Within DFT (PBEsol), tetragonal Cd2PAt in I-42d is found to have a m_h* (harmonic average over directions) of 0.154 m₀, a Voigt–Reuss–Hill shear modulus of 11.05 GPa, a Young's modulus (Voigt–Reuss–Hill average) of 30.15 GPa, a second-order elastic constant C11 of 44.67 GPa and a second-order elastic constant C12 of 31.17 GPa.
Within DFT (r2SCAN), BaCa3O4 in P63/mmc is found to have a m_h* (harmonic average over directions) of 0.734 m₀.